Simulation summary

formula	symmetry	system	theory	remark	defect formation enthalpy ΔHf [eV]
ordered Cd₀.₆₂₅Hg₀.₂₅Zn₀.₁₂₅S	Cm	neutral vacant cadmium site (site 3 of 5), 48-atom host supercell, chemical potentials taken from the elemental phases	DFT (LDA)	doubtful: it includes the strain energy of another functional's geometry	4.3
In5Ga2P3Sb4	Cm	neutral P vacancy (site 2 of 3), 42-atom cell, from the pure elements	DFT (r2SCAN)	-	2.1
SnPt3Se8	P-3m1	neutral Pt-on-Se antisite (site 1 of 4), 36-atom cell, from the pure elements	PET-OMAD-S (machine-learned potential)	doubtful: it includes the strain energy of another functional's geometry	1.6
ordered In₀.₇₅Ga₀.₂₅As	R3m	neutral vacant gallium site (site 1 of 2), 48-atom host supercell, chemical potentials taken from the elemental phases	hybrid DFT (HSE06)	doubtful: it includes the strain energy of another functional's geometry	4.2
Sr2TiPbO6	P21/c	neutral Pb vacancy, 40-atom cell, from the pure elements	BEEF-vdW	doubtful: it includes the strain energy of another functional's geometry	6.5
AuAsS₄	P1̄	neutral vacant sulfur site (site 2 of 4), 36-atom host supercell, chemical potentials taken from the elemental phases	MACE-MPA-0 (machine-learned potential)	doubtful: it includes the strain energy of another functional's geometry	0.6
ZrRuAu₂	P4/mmm	neutral antisite zirconium on the ruthenium sublattice, 32-atom host supercell, chemical potentials taken from the elemental phases	hybrid DFT (HSE06)	doubtful: it includes the strain energy of another functional's geometry	1.1
ordered Hf₀.₅Zr₁.₅VN₃	P1̄	neutral vacant zirconium site (site 2 of 2), 24-atom host supercell, chemical potentials taken from the elemental phases	DFT-PBEsol	doubtful: it relaxed to a cell whose proportions differ from the given one's by over 8%	3.6
Co5Ni4	I4/mmm	neutral Co vacancy (next to 6 Co and 6 Ni), 27-atom cell, Co-rich	PET-OMat-S (machine-learned potential)	-	1.7
Ga₃Al₃P₅Sb	P3m1	neutral vacant phosphorus site (site 1 of 5), 36-atom host supercell, chemical potentials taken from the elemental phases	DFT (LDA)	doubtful: it includes the strain energy of another functional's geometry	4.1
In₃PAs₂	Cm	neutral indium interstitial, 36-atom host supercell, chemical potentials taken from the elemental phases	DFT (LDA)	doubtful: it includes the strain energy of another functional's geometry	1.6
ordered Hf₀.₇₅Ti₀.₂₅Se₁.₅Te₀.₅	P2/m	neutral vacant selenium site (next to 2 Hf and 1 Ti), 24-atom host supercell, chemical potentials taken from the elemental phases	PET-OMat-S (machine-learned potential)	doubtful: it includes the strain energy of another functional's geometry	3.0
H-type La₂Si₂O₇	-	neutral vacant lanthanum site (site 2 of 4), 44-atom host supercell, chemical potentials taken from the elemental phases	r²SCAN+D3(BJ)-ATM	-	15.3
Pd3NiSe4	P42/m	neutral Se vacancy, 32-atom cell, from the pure elements	hybrid DFT (HSE06)	doubtful: it includes the strain energy of another functional's geometry	3.4
ordered Si₀.₅Ge₀.₂₅Sn₀.₂₅	R3m	neutral vacant germanium site (site 1 of 2), 32-atom host supercell, chemical potentials taken from the elemental phases	DFT (r2SCAN)	-	1.9
BaCoSi	P4/nmm	neutral barium interstitial, 24-atom host supercell, chemical potentials taken from the elemental phases	MACE-MPA-0 (machine-learned potential)	-	2.0